First-principles data

compound	case	functional	remark	result
β-Ga₂O₃	gallium-site mercury, charge 0, spin 1/2, on the Ga site with 6 O at a mean 2.00 Å, about C1 symmetry, nucleus: Ga with 6 O at 1.92 to 2.10 Å, 3.19 Å from the atom with the most spin	PBEsol on HSE06 geometries	the isotropic part lacks core polarization	isotropic ⁶⁹Ga hyperfine coupling a -26.8 MHz; axial ⁶⁹Ga hyperfine coupling b (A∥ = a + 2b) -0.30 MHz
H2 adsorbed on bare TiN(111), ending in Ti	coverage 1.08 per nm², intact	RPBE	the same calculation in r2SCAN+rVV10 missed its lab check; the slab's magnetism is unchecked; at best metastable, as a reacted form is lower in r2SCAN+rVV10	adsorption energy (negative if bound) -0.24 eV